DFT results

ZnTiMoO₆ (Pbcn), (010) surface plane, slab: large by the study of adsorption in HSE06 (starting from r2SCAN's structures) => E_ads of OH (HSE06) 2.50 eV
TiNi₂Cu (P6₃/mmc), (0001) surface plane by the study of adsorption in HSE06 (starting from r2SCAN's structures) (remark: on one of two sides that nearly tie) => E_ads of OH (HSE06) 0.09 eV
Pb5Ta4O15 (P-3m1), (0001) surface, slab: large by the study of adsorption in HSE06 (starting from r2SCAN's structures) => E_ads of OH (HSE06) 2.54 eV
alpha-magnesium pyrovanadate, (010) surface plane by the study of adsorption in HSE06 (starting from r2SCAN's structures) => E_ads of OH (HSE06) 2.38 eV
Bi₃Al₅O₁₂ (Ia3̄d), (110) surface plane by the study of adsorption in HSE06 (starting from r2SCAN's structures) => E_ads of OH (HSE06) 1.07 eV
KBiO3 (R-3), (0001) surface, slab: large by the study of adsorption in HSE06 (starting from r2SCAN's structures) => E_ads of OH (HSE06) 2.47 eV
La₄Al₂O₉ (P2₁/c), (111̄) surface plane, slab: large by the study of adsorption in HSE06 (starting from r2SCAN's structures) => E_ads of OH (HSE06) -0.15 eV
MgNi5P2 (Immm), (110) surface by the study of adsorption in HSE06 (starting from r2SCAN's structures) => E_ads of OH (HSE06) -1.03 eV, hybrid-DFT (HSE06) adsorption energy for *Cl -1.79 eV, difference in adsorption energy (Cl minus OH) at the HSE06 level -0.76 eV